An O atom (bonded to 1 In, 1 Ga and 2 Zn; 3.58 Å from the defect) at an O vacancy (charge 0; the missing O was bonded to 1 In, 1 Ga and 2 Zn; nearest metals Ga at 1.7 Å, In at 1.8 Å, Zn at 2.5 Å, Zn at 2.6 Å and Ga at 3.4 Å) in amorphous InGaZnO₄ cooled from the melt at 270 K/ps was studied in r²SCAN (remark: such values missed their lab check; a learned potential made the glass), where its ¹⁷O quadrupole coupling constant (C_Q) equals -1.62 MHz and its electric-field-gradient (EFG) asymmetry η equals 0.48.